Within MS-PBEl, YScIn2N4 [R3m] (-3% uniaxial strain along [0001], other dimensions held) is found to have a calculated VBM–CBM gap of 1.52 eV.
MgLiAgTiSe₄ [I-4] was studied in vdW-DF, where its hole effective mass (harmonic mean over directions) equals 1.317 m_e, its Hill shear modulus equals 10.36 GPa, its E_Hill equals 28.18 GPa, its C11 equals 45.50 GPa, its C12 equals 27.59 GPa and its C13 equals 29.10 GPa.